Simulation summary

crystal, case, method, remark, "log10 k_−1 (k_−1 in s⁻¹, reverse step, ZPE-corrected) at 125 °C", "log10 k_−1 (k_−1 in s⁻¹, reverse step, ZPE-corrected) at 400 °C"
Si dangling bond backed by two C and one N near the nitrided SiO2/4H-SiC(11-20) interface, "0.6 Å into the 4H-SiC from interface 2, total charge +1, reaction: Si-H + H on an anion → bare Si + H2", HISS + transition-state theory with a kT/h prefactor, one path at one site in one model; the same calculation in HSE06 missed its lab check, 7.4, 9.9
SiO₂ on (001) silicon (model 2), "Si dangling bond (backed by three Si, a centre of the Pb family) near the interface, 1.2 Å into the Si from interface 2, total charge 0, reaction: Si-H + H′2 → Si-H′ + HH′", r²SCAN+rVV10 + transition-state theory with a kT/h prefactor, one path at one site in one model; the same calculation in HSE06 missed its lab check, -17.9, -5.1
near-interface oxygen vacancy in a-HfO₂/a-In₂O₃, "0.7 Å into the amorphous HfO2 from interface 2, total charge 0, reaction: the O vacancy + H2 → 2 H on its cations", r²SCAN+rVV10 + transition-state theory with a kT/h prefactor, "one path at one site in one model; the H2 is bound to the site; more than one step, with one saddle converged; not checked against measurements", 1.9, 6.6
SiO₂ on Si₀.₇₅Ge₀.₂₅(001) strained to the silicon lattice, "Si dangling bond (backed by two Si and one Ge, a model of the Pb1 centre) near the interface, 1.0 Å into the Si0.75Ge0.25 from interface 1, total charge +1, reaction: Si-H → bare Si + H in a nearby bond", r²SCAN + transition-state theory with a kT/h prefactor, one path at one site in one model; the same calculation in HSE06 missed its lab check, 6.5, 9.3
defect-free O site near the all-amorphous interface of SiO₂ on InGaZnO₄, "2.2 Å into the amorphous InGaZnO4 from interface 2, total charge +1, reaction: O-H → H on another O, sought towards the channel's middle", HISS + transition-state theory with a kT/h prefactor, one path at one site in one model; the products have a lower arrangement; not checked against measurements, 7.4, 9.9
undercoordinated Si atom with three Si neighbours near the interface of a HfO₂/SiO₂ stack on Si(001), "0.4 Å into the Si from interface 1, the upper (001) face of Si against SiO2, total charge +1, reaction: Si-H → bare Si + H in a nearby bond", r²SCAN + transition-state theory with a kT/h prefactor, one path at one site in one model; the products have a lower arrangement; the same calculation in HSE06 missed its lab check, 6.7, 9.4